First-principles data

compound  system  functional  remark  quadrupole coupling C_Q of ¹¹⁵In [MHz]
a-InGaZnO4 (cooling rate 270 K/ps)  In atom (bonded to 6 O at 2.05 to 2.50 Å), quenched, defect-free, sample ID 7  HSE06 on r2SCAN geometries  such values missed their lab check, which had only other elements; a learned potential made the glass  384